Calculated properties

trigonal ZnHgSSe [P3m1], (11-20) face, slab thickness = 10.1 Å by rSCAN (remark: doubtful: it includes the strain energy of another functional's geometry) => surface energy 0.20 J m-2